DFT results

r²SCAN run on PbMnTaO₅ (Pbam, #55) finished: maximum on-site magnetic moment = 3.20 Bohr magnetons, saturation magnetisation μ_0M_s = 0.00 T, ferromagnetic stabilization energy relative to the lowest competing magnetic order = -35 meV per magnetic atom